Cl diffusion along the coincidence interface of Mo(110) with Ti(0001), 15:14 surface cells in registry, relative rotation 0.4°, titanium strained by 1.4% and -0.6% by r²SCAN (remark: this method missed its lab check; an idealized interface; metastable, as the host can rebuild around the defect; the defect probably lies lower away from the interface; not relaxed in its magnetic state; may depend on the cell's width; the interface's composition is only metastable; a lower structure of the clean boundary exists) -> migration barrier of the Cl interstitial or interstitialcy (along [-111]) 3.17 eV